According to TPSS, the (010) surface of Ge2STe in Cm (8.0 Å film) has an ionization energy of 4.8 eV.
According to rev-vdW-DF2, Hf3SSe2Te3 in Cm has a calculated band gap of 0.0 eV.
At the optB88-vdW level, RuIrSi4 in R-3m (remark: doubtful: it includes the strain energy of another functional's geometry) shows a formation energy of -0.3 eV per atom.
According to PBEsol, Ga substituting for Si (site 2 of 3) in PbSiC2 in P3m1 (1 in 9) has a substitution energy of 1.0 eV.
According to vdW-DF-C09, the (001) surface plane of NiFe in C2/m (17.0 Å film) has a magnetic moment of 1.6 μB per atom.
At the PBE0@PBE level, the (11-20) surface plane of rhombohedral CsGeBr3 (4.0 Å film) shows a calculated smallest direct gap of 4.527 eV.
At the r2SCAN level, F on the O site (site 3 of 6) in CuZnO2 in P3m1 (1 in 18) shows a density of states within about 0.4 eV of the Fermi level of 0.643 states/eV per atom.
According to r2SCAN, the (100) surface of Ba2SnPbO6 in I4/m (5.9 Å film) has an ionization energy of 5.4 eV.
According to WC, Th2Zn in I4/mcm has a density of states within about 0.4 eV of the Fermi level of 1.168 states/eV per atom.
According to PBE, a neutral Zn-on-Sn antisite defect in ZnSnN2 in R3m (28-atom cell) has a mean outward shift of the defect site's first shell of neighbours of -0.023 Å and a largest shift of a host atom of 0.064 Å.
At the PBE level, a neutral Li vacancy defect (site 1 of 6) in Li7Pb2 in Cmmm (36-atom cell, Pb-rich) shows a formation energy of 0.3 eV.
According to LDA (VWN), ε-Cu3Sn in Pmmn has a density of states within about 0.2 eV of the Fermi level of 0.266 states/eV per atom.
At the r2SCAN level, HfTa2C3 in I4/mmm shows a volume of 12 Å³ per atom.
At the PBEsol level, Ta on the Sc site in NaMg4Sc in F-43m (1 in 4) shows a density of states within about 0.4 eV of the Fermi level of 0.834 states/eV per atom.
At the rev-vdW-DF2 level, CsRbCd2Br6 in Fm-3m shows a formation energy of -1.5 eV per atom.
According to r2SCAN, the (110) surface of NbFeSb in F-43m (4.2 Å film) (remark: doubtful: it includes the strain energy of another functional's geometry) has a surface energy of 2.0 J/m².